{"compound": "R-3m Ba3P2O8(0001) on P4mm BaTiO3(100)", "method": "r²SCAN+rVV10 with HSE06 band edges", "valence band offset E_v(film) − E_v(substrate) [eV]": -0.759, "conduction band offset E_c(film) − E_c(substrate) [eV]": 3.01}
{"compound": "Ni(100)/Cu2ZnGeS4(001)", "method": "r²SCAN+rVV10 with HSE06 band edges", "remark": "this method failed a lab check: a barrier's change between two metals on one substrate", "n-type barrier height [eV]": 1.00, "p-type barrier height [eV]": 0.661}
{"compound": "Au(001) on Zr-ended CaZrO3(010) (orthorhombic perovskite structure)", "method": "r²SCAN+rVV10", "remark": "this method failed a lab check: a work of adhesion's change between two substrates", "work of separation [J m⁻²]": 1.01, "adhesion work (no more than twice the surface energy of the metal) [J m⁻²]": 1.01, "angle of contact [deg]": 106}
{"compound": "ordered W0.1875Mo0.8125", "space_group": "Amm2", "method": "r²SCAN", "volume [A^3/atom]": 15.7}
{"compound": "Re(0001)/BiNbO4(010)", "method": "r²SCAN+rVV10", "remark": "this method failed a lab check: work of separation", "work of separation [J m⁻²]": 0.876}
{"compound": "potassium hexafluoroniobate", "space_group": "P4_2/mcm", "method": "r²SCAN", "calculated lowest direct bandgap [eV]": 6.14}
{"compound": "CoGe(110)/Na2Se(111)", "method": "r²SCAN+rVV10", "remark": "this method failed a lab check: work of separation", "work of separation [J m⁻²]": 0.752}
{"compound": "SrNbO3(100)/RbLaSe2(10-14)", "method": "r²SCAN+rVV10", "remark": "this method failed a lab check: work of separation", "work of separation [J m⁻²]": 0.867}